Calculated properties

| Formula | System | Functional | Remark | E^f (q = +1) [eV] | E^f (q = -2) [eV] |
|---|---|---|---|---|---|
| O_i near the a-Al$_2$O$_3$/a-InGaZnO$_4$ interface | 5.0 Å into the amorphous Al2O3 from interface 2, bonded to 1 O at charge +2, bonded to 3 Al at charge -2, Fermi level at the VBM of amorphous InGaZnO4, against O2 molecules | HSE06 hybrid DFT | one site in one model; its depth differs with its charge; not checked against measurements | -0.12 | 5.03 |